Calculated properties

| Crystal | Case | Theory | Remark | Result |
|---|---|---|---|---|
| aqueous Si-O scission with the H₃PO₄/H₃O⁺ pair as the etchant (SiF₃-OSi(OH)₃ cluster for SiO₂) | 3 further explicit waters, etchant at 1 mol/L, its parts already together, associative path | PBE0-D3(BJ)/SMD//B3LYP-D4 | this method missed its lab check; the change with temperature is unreliable | log10 of the Eyring rate per bond in s⁻¹ (80 °C, 1 mol/L of preassociated etchant) 3.2; log10 of the Eyring rate per bond in s⁻¹ (160 °C, 1 mol/L of preassociated etchant) 2.8 |
| the aqueous cleavage of the Al-O bond of [Al(H2O)5-OH2]³⁺ by water | 3 further explicit waters, in pure water, water exchange | r²SCAN-D4/SMD//B3LYP-D4 | this method missed its lab check; the change with temperature is unreliable; continuum solvation is poor at so high a charge; ωB97M-V's barriers on metals are below measured ones | log10 of the Eyring rate per bond in s⁻¹ (80 °C, in pure water) 4.5; log10 of the Eyring rate per bond in s⁻¹ (160 °C, in pure water) 6.1 |
| aqueous cleavage of the Ga-O bond of Ga(OH)2(H2O)-OSn(OH)3 (a cluster model of an oxide of In, Ga, Zn or Sn, such as IGZO or ITO) by water | 3 further explicit waters, in pure water, hydrolysis | LC-ωPBE-D3(BJ)/SMD//B3LYP-D4 | this method missed its lab check; the change with temperature is unreliable; the metal has fewer neighbors than in many solids, so may react far more easily than its film; the metal may hold too few waters; ωB97M-V's barriers on metals are below measured ones; forms with a further bridge, which can be much lower, were left out | log10 of the Eyring rate per bond in s⁻¹ (80 °C, in pure water) 8.7; log10 of the Eyring rate per bond in s⁻¹ (160 °C, in pure water) 9.5 |
| aqueous cleavage of the Ge-Ge bond of GeH3-GeH3 (a cluster model of germanium) by F⁻ | 3 further explicit waters, etchant at 1 mol/L, direct path with no adduct | DLPNO-CCSD(T)/CBS//B3LYP-D4 plus ωB97M-V/SMD solvation | this method missed its lab check; the change with temperature is unreliable; ωB97M-V's barriers for Ge and SiGe are far above those from measured etch rates | log10 of the Eyring rate per bond in s⁻¹ (80 °C, 1 mol/L of etchant) -13.3 |
| aqueous oxidation of the Si-Si bond of SiH2(OH)-SiH2PH2 (a cluster model of phosphorus-doped silicon) by H2O2 | 3 further explicit waters, etchant at 1 mol/L, multistep oxidation | LC-ωPBE-D3(BJ)/SMD//B3LYP-D4 | this method missed its lab check; the change with temperature is unreliable | log10 of the Eyring rate per bond in s⁻¹ (80 °C, 1 mol/L of etchant) -5.1 |
| silicon nitride wet-etch step in which water, aided by H₂SO₄, cleaves the Si-N bond of the model cluster Si(NH₂)₃-NH₂ in aqueous solution | 3 further explicit waters, etchant at 1 mol/L, its parts already together, associative path | LC-ωPBE-D3(BJ)/SMD//B3LYP-D4 | this method missed its lab check; the change with temperature is unreliable; ωB97M-V's Si-N barriers are far below those from measured etch rates | log10 of the Eyring rate per bond in s⁻¹ (80 °C, 1 mol/L of preassociated etchant) 5.4; log10 of the Eyring rate per bond in s⁻¹ (160 °C, 1 mol/L of preassociated etchant) 7.0 |
| aqueous cleavage of the Sb-O bond of Sb(OH)2-OSb(OH)2 (a cluster model of the native oxide of a III-V compound of Sb) by HF | 3 further explicit waters, etchant at 1 mol/L, associative path | r²SCAN-D4/SMD//B3LYP-D4 | this method missed its lab check; the change with temperature is unreliable | log10 of the Eyring rate per bond in s⁻¹ (80 °C, 1 mol/L of etchant) 8.2 |
| cleavage of the Si–Ge bond by aqueous HF₂⁻ in the SiH₂(OH)-GeH₃ cluster model of SiGe | 3 further explicit waters, etchant at 1 mol/L, associative path | DLPNO-CCSD(T)/CBS//B3LYP-D4 plus ωB97M-V/SMD solvation | this method missed its lab check; the change with temperature is unreliable; ωB97M-V's barriers for Ge and SiGe are far above those from measured etch rates | log10 of the Eyring rate per bond in s⁻¹ (80 °C, 1 mol/L of etchant) 2.6 |
| the aqueous cleavage of the Si-O bond of Si(OH)2F-OSiH3 (a cluster model of SiO2) by acid hydrolysis with H3O⁺ | 2 further explicit waters, etchant at 1 mol/L, associative path | PBE0-D3(BJ)/SMD//B3LYP-D4 | this method missed its lab check; the change with temperature is unreliable; probably too high, as the hydronium must stay beside the bond | log10 of the Eyring rate per bond in s⁻¹ (80 °C, 1 mol/L of etchant) -0.7; log10 of the Eyring rate per bond in s⁻¹ (160 °C, 1 mol/L of etchant) 0.2 |
| the aqueous cleavage of the Si-Cl bond of SiCl3-Cl by HF2⁻ | 3 further explicit waters, etchant at 1 mol/L, associative path | ωB97M-V/C-PCM//B3LYP-D4 | this method missed its lab check; the change with temperature is unreliable | log10 of the Eyring rate per bond in s⁻¹ (80 °C, 1 mol/L of etchant) 4.7 |
| the aqueous cleavage of the Ge-Ge bond of GeH(SiH3)2-GeH3 (a cluster model of SiGe) by water | 3 further explicit waters, in pure water, direct path with no adduct | PBE0-D3(BJ)/SMD//B3LYP-D4 | this method missed its lab check; the change with temperature is unreliable; ωB97M-V's barriers for Ge and SiGe are far above those from measured etch rates | log10 of the Eyring rate per bond in s⁻¹ (80 °C, in pure water) -15.7; log10 of the Eyring rate per bond in s⁻¹ (160 °C, in pure water) -11.8 |
| aqueous oxidation of the Si-Si bond of SiH(OH)-SiH2 in the ring SiH(OH)(SiH2)3 (a cluster model of amorphous silicon) by peracetic acid | 3 further explicit waters, etchant at 1 mol/L, multistep oxidation | r²SCAN-D4/SMD//B3LYP-D4 | this method missed its lab check; the change with temperature is unreliable | log10 of the Eyring rate per bond in s⁻¹ (80 °C, 1 mol/L of etchant) 4.4 |
| the aqueous cleavage of the Si-C bond of Si(OH)3-CH=CH2 (a cluster model of a low-k film, as made or after a plasma) by acid hydrolysis with H3O⁺ | 3 further explicit waters, etchant at 1 mol/L, direct path with no adduct | LC-ωPBE-D3(BJ)/SMD//B3LYP-D4 | this method missed its lab check; the change with temperature is unreliable; probably too high, as the hydronium must stay beside the bond | log10 of the Eyring rate per bond in s⁻¹ (80 °C, 1 mol/L of etchant) -9.9; log10 of the Eyring rate per bond in s⁻¹ (160 °C, 1 mol/L of etchant) -7.6 |
| the aqueous cleavage of the Si-O bond of Si(OSiH3)3-OSiH3 (a cluster model of SiO2) by F⁻ | 3 further explicit waters, etchant at 1 mol/L, associative path | LC-ωPBE-D3(BJ)/SMD//B3LYP-D4 | this method missed its lab check; the change with temperature is unreliable | log10 of the Eyring rate per bond in s⁻¹ (80 °C, 1 mol/L of etchant) -2.3 |
| the aqueous cleavage of the Si-Cl bond of Si(OSiH3)(OH)2-Cl (a cluster model of SiO2 with leftover Cl) by water (helped by HF) | 3 further explicit waters, etchant at 1 mol/L, associative path | DLPNO-CCSD(T)/CBS//B3LYP-D4 plus ωB97M-V/SMD solvation | this method missed its lab check; the change with temperature is unreliable | log10 of the Eyring rate per bond in s⁻¹ (80 °C, 1 mol/L of etchant) 3.1 |
| the aqueous oxidation of the Si-H bond of Si(OH)F2-H by H2O2 | 3 further explicit waters, etchant at 1 mol/L, multistep oxidation | DLPNO-CCSD(T)/CBS//B3LYP-D4 plus ωB97M-V/SMD solvation | this method missed its lab check; the change with temperature is unreliable | log10 of the Eyring rate per bond in s⁻¹ (80 °C, 1 mol/L of etchant) -3.5 |
| the aqueous cleavage of the Sn-O bond of Sn(OH)3-OSi(OH)3 (a cluster model of a silicate of Sn) by HCl | 3 further explicit waters, etchant at 1 mol/L, its parts already together, a path on which the metal first binds the new group | LC-ωPBE-D3(BJ)/SMD//B3LYP-D4 | this method missed its lab check; the change with temperature is unreliable; the metal has fewer neighbors than in many solids, so may react far more easily than its film; the metal may hold too few waters; ωB97M-V's barriers on metals are below measured ones; forms with a further bridge, which can be much lower, were left out | log10 of the Eyring rate per bond in s⁻¹ (80 °C, 1 mol/L of preassociated etchant) 5.2 |
| cleavage of the Si–O bond by aqueous OH⁻ in the SiF₃-OSiH₃ cluster model of SiO₂ | 3 further explicit waters, etchant at 1 mol/L, associative path | ωB97M-V/C-PCM//B3LYP-D4 | this method missed its lab check; the change with temperature is unreliable | log10 of the Eyring rate per bond in s⁻¹ (80 °C, 1 mol/L of etchant) 2.7 |
| aqueous reaction Si(NH₂)₂F-NHSiH₃ + OH⁻ (Si–N scission, SiN_x cluster model) | 4 further explicit waters, etchant at 1 mol/L, associative path | r²SCAN-D4/SMD//B3LYP-D4 | this method missed its lab check; the change with temperature is unreliable; ωB97M-V's Si-N barriers are far below those from measured etch rates | log10 of the Eyring rate per bond in s⁻¹ (80 °C, 1 mol/L of etchant) 4.3 |
| aqueous-phase oxidation of the Ge-H bond in the Ge(GeH₃)₃-H cluster model of Ge by the HO₂⁻ anion | 3 further explicit waters, etchant at 1 mol/L, one-step oxidation | LC-ωPBE-D3(BJ)/SMD//B3LYP-D4 | this method missed its lab check; the change with temperature is unreliable; ωB97M-V's barriers for Ge and SiGe are far above those from measured etch rates | log10 of the Eyring rate per bond in s⁻¹ (80 °C, 1 mol/L of etchant) -10.8 |
| the aqueous cleavage of the Hf-O bond of Hf(OH)3-OHf(OH)3 (a cluster model of HfO2) by F⁻ | 3 further explicit waters, etchant at 1 mol/L, a path on which the metal first binds the new group | PBE0-D3(BJ)/SMD//B3LYP-D4 | this method missed its lab check; the change with temperature is unreliable; the metal has fewer neighbors than in many solids, so may react far more easily than its film; the metal may hold too few waters; ωB97M-V's barriers on metals are below measured ones; forms with a further bridge, which can be much lower, were left out | log10 of the Eyring rate per bond in s⁻¹ (80 °C, 1 mol/L of etchant) 6.2 |
| Sn-O hydrolysis step in acidic wet etching of SnO₂ (modeled by the Sn(OH)₂F-OSn(OH)₃ cluster) with aqueous H₃O⁺ | 3 further explicit waters, etchant at 1 mol/L, hydrolysis | LC-ωPBE-D3(BJ)/SMD//B3LYP-D4 | this method missed its lab check; the change with temperature is unreliable; the metal has fewer neighbors than in many solids, so may react far more easily than its film; the metal may hold too few waters; ωB97M-V's barriers on metals are below measured ones; forms with a further bridge, which can be much lower, were left out | log10 of the Eyring rate per bond in s⁻¹ (80 °C, 1 mol/L of etchant) 6.3; log10 of the Eyring rate per bond in s⁻¹ (160 °C, 1 mol/L of etchant) 7.4 |
| the aqueous cleavage of the Si-N bond of Si(NHSiH3)(NH2)2-NHSiH3 (a cluster model of silicon nitride) by HF | 3 further explicit waters, etchant at 1 mol/L, associative path | PBE0-D3(BJ)/SMD//B3LYP-D4 | this method missed its lab check; the change with temperature is unreliable; probably overstates the barrier, as another protonated group would leave first; ωB97M-V's Si-N barriers are far below those from measured etch rates | log10 of the Eyring rate per bond in s⁻¹ (80 °C, 1 mol/L of etchant) 3.9 |
| aqueous etch step in which H2O, aided by the F⁻ ion, breaks the Si-O bond of the SiO₂ model cluster SiF₃-OSiH₃ | 3 further explicit waters, etchant at 1 mol/L, associative path | ωB97M-V/C-PCM//B3LYP-D4 | this method missed its lab check; the change with temperature is unreliable | log10 of the Eyring rate per bond in s⁻¹ (80 °C, 1 mol/L of etchant) 3.1 |
| aqueous oxidation of the Si-H bond of Si(SiH3)(PH2)(OH)-H (a cluster model of silicon with phosphorus) by HO2⁻ | 3 further explicit waters, etchant at 1 mol/L, multistep oxidation | r²SCAN-D4/SMD//B3LYP-D4 | this method missed its lab check; the change with temperature is unreliable | log10 of the Eyring rate per bond in s⁻¹ (80 °C, 1 mol/L of etchant) 8.5 |
| aqueous cleavage of the Si-O bond of Si(OH)3-OSi(OH)3 (a cluster model of SiO2) by water (helped by NH4⁺) | 3 further explicit waters, etchant at 1 mol/L, associative path | PBE0-D3(BJ)/SMD//B3LYP-D4 | this method missed its lab check; the change with temperature is unreliable | log10 of the Eyring rate per bond in s⁻¹ (80 °C, 1 mol/L of etchant) -0.8 |
| In-As hydrolysis step in acidic wet etching of InAs (modeled by the In(OH)₂(H₂O)-AsH₂ cluster) with aqueous H₃O⁺ | 3 further explicit waters, etchant at 1 mol/L, hydrolysis | ωB97M-V/C-PCM//B3LYP-D4 | this method missed its lab check; the change with temperature is unreliable; the metal has fewer neighbors than in many solids, so may react far more easily than its film; the metal may hold too few waters; ωB97M-V's barriers on metals are below measured ones | log10 of the Eyring rate per bond in s⁻¹ (80 °C, 1 mol/L of etchant) -5.6; log10 of the Eyring rate per bond in s⁻¹ (160 °C, 1 mol/L of etchant) -2.3 |
| the aqueous cleavage of the Si-O bond of Si(OH)2F-OSi(OH)3 (a cluster model of SiO2) by water (helped by NH4⁺) | 3 further explicit waters, etchant at 1 mol/L, associative path | LC-ωPBE-D3(BJ)/SMD//B3LYP-D4 | this method missed its lab check; the change with temperature is unreliable | log10 of the Eyring rate per bond in s⁻¹ (80 °C, 1 mol/L of etchant) 2.3 |
| acidic hydrolysis of Si(NH₂)₂(OH)-OSiH₃ (a SiON cluster model) at the Si-O bond by H₃O⁺ in aqueous solution | 3 further explicit waters, etchant at 1 mol/L, associative path | PBE0-D3(BJ)/SMD//B3LYP-D4 | this method missed its lab check; the change with temperature is unreliable; probably overstates the barrier, as another protonated group would leave first | log10 of the Eyring rate per bond in s⁻¹ (80 °C, 1 mol/L of etchant) 3.5; log10 of the Eyring rate per bond in s⁻¹ (160 °C, 1 mol/L of etchant) 5.2 |
| H₃PO₄-assisted hydrolysis of the Si–N bond in the silicon oxynitride cluster model Si(OSiH₃)(NH₂)₂-NHSiH₃ in aqueous solution | 3 further explicit waters, etchant at 1 mol/L, associative path | PBE0-D3(BJ)/SMD//B3LYP-D4 | this method missed its lab check; the change with temperature is unreliable; probably overstates the barrier, as another protonated group would leave first; ωB97M-V's Si-N barriers are far below those from measured etch rates | log10 of the Eyring rate per bond in s⁻¹ (80 °C, 1 mol/L of etchant) 0.1; log10 of the Eyring rate per bond in s⁻¹ (160 °C, 1 mol/L of etchant) 2.7 |
| OH⁻-induced Si–N scission of Si(OSiH₃)₂(NH₂)-NHSiH₃ (SiON cluster model) in water | 3 further explicit waters, etchant at 1 mol/L, associative path | PBE0-D3(BJ)/SMD//B3LYP-D4 | this method missed its lab check; the change with temperature is unreliable; probably overstates the barrier, as another protonated group would leave first; ωB97M-V's Si-N barriers are far below those from measured etch rates | log10 of the Eyring rate per bond in s⁻¹ (80 °C, 1 mol/L of etchant) 3.4 |
| the aqueous cleavage of the Si-Ge bond of Si(GeH3)3-GeH3 (a cluster model of SiGe) by HF | 3 further explicit waters, etchant at 1 mol/L, associative path | LC-ωPBE-D3(BJ)/SMD//B3LYP-D4 | this method missed its lab check; the change with temperature is unreliable; rough, as its top isn't a saddle; ωB97M-V's barriers for Ge and SiGe are far above those from measured etch rates | log10 of the Eyring rate per bond in s⁻¹ (80 °C, 1 mol/L of etchant) -9.9 |